{"formula": "corundum-type gallia", "case": "Al_i defect, q = +3, without phonon-carrier scattering, orientational average", "xc": "PBEsol (partly with r²SCAN force constants) + T-matrix and Boltzmann transport", "remark": "the same calculation in r2SCAN missed its lab check on dopants that give free carriers; the defect's scattering is probably a little low", "number density of defects degrading the 300 K lattice thermal conductivity by 10% [cm⁻³]": 2.6e+19, "number density of defects degrading the 300 K lattice thermal conductivity by 50% [cm⁻³]": 4.6e+20}
{"formula": "4H-silicon carbide", "case": "Er_Si defect, 4H polytype, quasi-cubic Si site, q = +1, spin moment 2 μ_B, without phonon-carrier scattering, isotropic average", "xc": "PBEsol (partly with r²SCAN force constants) + T-matrix and Boltzmann transport", "remark": "the same calculation in r2SCAN missed its lab check on dopants that give free carriers; the defect's scattering is probably a little low; leaves out scattering by the defect's spin or reorientation; rough, as its electronic state depends on the k-points; sensitive to a small gap between the defect's levels", "number density of defects degrading the 300 K lattice thermal conductivity by 10% [cm⁻³]": 1.4e+18, "number density of defects degrading the 300 K lattice thermal conductivity by 50% [cm⁻³]": 2.8e+19}